DFT results

## Cu8Ni3Pt5 (C2/m), Au replacing Pt (AuPt) (site 1 of 3), 1 in 15
r²SCAN results
density of states within about 0.4 eV of the Fermi level: 0.693 states/eV per atom

## Ga4InP4As(11-20) (R3m), 3.9 Å film
PET-OMat-S+D3(BJ) (machine-learned potential) results
surface energy: 0.74 J/m²

## delafossite CuAlO2 (R-3m), Pb substituting for Cu, 6.25% Pb
r²SCAN results
net spin moment of the cell: 1 μB
largest spin moment on one atom: 0.074 μB

## Ni2MnRhSe8 (C2/m)
rVV10 results
remark: not the ground state
energy of formation: -0.32 eV per atom